With HISS, we obtain for interstitial H in the near-interface region of the Al2O3/In-terminated InP(001) system (6.1 Å into the InP from interface 2, the lower cation-terminated (001) face of InP against Al2O3, bonded to 1 P at charge +1, bonded to 1 In at charge -1) (remark: one site in one model; shallow levels aren't counted; its depth differs with its charge) a q(E_F = E_VBM), InP of 1 e and a most stable defect charge when the Fermi energy is at the bottom of the InP conduction band of -1 e.